[r2SCAN] orthorhombic Ti2Pt3Ni3 (Pmmm), +1% uniaxial strain along [010]: computed band gap = 0.00 eV
[HSE06] SiGe7 (Cm): computed band gap = 0.54 eV
[HSE06] orthorhombic Ca2Nb2SnGe (Cmcm), +1% uniaxial strain along [010], other dimensions held: computed band gap = 0.00 eV
[HSE06] monoclinic Ta4MoRuC2N4 (Cm): computed band gap = 0.00 eV
[evGW0@PBEsol] monoclinic ordered Sr0.5Ca0.5S2 (C2/m): computed band gap = 2.30 eV
[HSE06] orthorhombic MgPb2SeTe2 (Immm): computed band gap = 1.09 eV
[HSE06] trigonal Sc3UCo6Ge2 (P3m1), +2% biaxial strain in the (0001) plane: computed band gap = 0.00 eV
[evGW@r2SCAN] orthorhombic CFN (Pmmn): computed band gap = 11.36 eV
[r2SCAN] K4AuCuAsP (Cm), at 1 GPa: computed band gap = 1.27 eV
[LDA] triclinic Li2IrBr2Cl4 (P-1), +2% biaxial strain in the (001) plane: computed band gap = 0.00 eV
[r2SCAN0] trigonal CsGeO6Cl (P312), -0.8% uniaxial strain along [11-20]: computed band gap = 5.31 eV
[HSE06] orthorhombic BaSnS3 (Cmcm): computed band gap = 0.92 eV
[PBEsol] monoclinic Ti4Ga2S (C2/m): computed band gap = 0.00 eV
[HSE12s] trigonal TiWNbC3 (P3m1): computed band gap = 0.00 eV
[r2SCAN] Ti2CuAl2 (R3m), +2% uniaxial strain along [0001]: computed band gap = 0.00 eV
[HSE06] orthorhombic WRuCoSi3 (Pmm2): computed band gap = 0.00 eV
[PBEsol] trigonal In5GaSb6 (P3m1), at 4 GPa: computed band gap = 0.00 eV
[HSE06] CaPdAl2Ge (I4mm): computed band gap = 0.00 eV
[r2SCAN] monoclinic SrNiCuAu (Pm), +1% biaxial strain in the (100) plane: computed band gap = 0.00 eV
[TASK] monoclinic Pb2Sn2MgCdSe6 (C2): computed band gap = 0.95 eV
[r2SCAN] rock-salt ZnO: computed band gap = 1.51 eV; vs measured: ZnO (hexagonal): band gap = 3.2 eV (300 K, direct)
[HSE06+D3(BJ)] triclinic C6H4ClN3 (P-1), at 1 GPa: computed band gap = 3.68 eV
[PBEsol] cubic Ca8Co (Fm-3m), -1.5% uniaxial strain along [110]: computed band gap = 0.00 eV
[rVV10] C6H4ClNO (P21), +2% biaxial strain in the (100) plane: computed band gap = 0.51 eV